Calculated properties

Compound & Symmetry & Functional & Remark & Result \\
\hline
O$_{6}$RbSbU & Imma, #74 & DFT-r2SCAN & - & ΔH$_{f}$ -2.46 eV per atom \\
Cu$_{2}$PdSe$_{4}$ & Imma, #74 & DFT-r2SCAN & - & small-sphere absorption in water over the 400–700 nm range 27 μm²/μm³; small-sphere absorption in water over the 700–1350 nm range 6.1 μm²/μm³ \\
ordered LaIn$_{0.5}$Al$_{1.5}$ & Fmmm, #69 & DFT-r2SCAN & - & EFG V$_{zz}$ (In) 1.37 ×10²¹ V/m²; η of the EFG at In 0.11; size of the In NMR quadrupolar coupling C$_{Q}$ 25.5 MHz; highest-frequency In NQR line 4.25 MHz \\
AuNNi$_{3}$ & Pm$\bar{3}$m, #221 & DFT-r2SCAN & metallic, and in good metals electrons carry most of the heat & Pugh ratio (K/G) 3.15; longitudinal speed of sound 5.21 km s⁻¹; transverse acoustic velocity 2.46 km s⁻¹; Debye velocity 2.77 km s⁻¹; Debye temperature 371 K; minimum lattice thermal conductivity 1.1 W/(m K) \\
Ag$_{6}$S$_{8}$TaV & P$\bar{4}$m2, #115 & r2SCAN+rVV10 & - & conduction-band effective mass parallel to the ab plane 19 m_0; electron effective mass along [001] 2.0 m_0 \\
CuGePSe & R3m, #160 & DFT-r2SCAN & - & average Bader charge of Cu 0.39 e; average Bader charge of Ge 0.76 e; average Bader charge of P -0.53 e; average Bader charge of Se -0.62 e \\
AgGaMgSe$_{3}$ & Cm, #8 & r2SCAN + SOC & - & VB spin splitting 0.00 meV; conduction-band spin splitting 0.00 meV; spin-splitting strength α in the conduction band 0.10 eV Å \\
Hf$_{3}$MnSe$_{6}$ & R$\bar{3}$, #148 & DFT-r2SCAN & - & average volume per atom 22.9 Å³/atom \\
Ca$_{2}$InMoO$_{6}$ & C2/m, #12 & DFT-HSE06 & - & theoretical minimum direct band gap 1.69 eV \\
Ga$_{2}$Sc$_{2}$Te & R$\bar{3}$m, #166 & DFT-r2SCAN & - & closest Ga–Ga contact distance 2.45 Å; NN Sc–Ga separation 2.80 Å; NN Sc–Te separation 2.98 Å \\
C$_{3}$Mo$_{2}$S$_{3}$Ti$_{4}$ & C2/c, #15 & DFT-r2SCAN & - & NN Ti–C separation 2.13 Å; NN Mo–C separation 2.14 Å; NN Ti–S separation 2.50 Å \\
F$_{8}$KSrZn$_{2}$ & I$\bar{4}$, #82 & DFT-HSE06 & - & maximum absolute local magnetic moment on Zn (atomic-sphere integration) 0.19 μ_B; maximum absolute local magnetic moment on F (atomic-sphere integration) 0.15 μ_B \\
Ag$_{2}$Ir$_{2}$Y$_{5}$ & Cmce, #64 & DFT-r2SCAN & - & Re(ε) at 633 nm -5.3; ε$_{2}$ at 633 nm 19 \\
Ca$_{3}$Mg$_{2}$Zn$_{9}$ & Immm, #71 & DFT-r2SCAN & - & ⟨V$_{Bader}$⟩(Ca) 14.4 Å3; ⟨V$_{Bader}$⟩(Mg) 7.4 Å3; ⟨V$_{Bader}$⟩(Zn) 23.4 Å3 \\
AuBaFSe & Cmme, #67 & DFT-HSE06 & - & theoretical minimum direct band gap 2.40 eV; theoretical E$_{gap}$ with SO coupling 2.22 eV; theoretical minimum direct band gap with spin-orbit coupling 2.24 eV \\
EuPb$_{6}$Y & P4/mmm, #123 & DFT-r2SCAN & - & average Bader charge of Eu 1.22 e; average Bader charge of Y 1.54 e; average Bader charge of Pb -0.46 e \\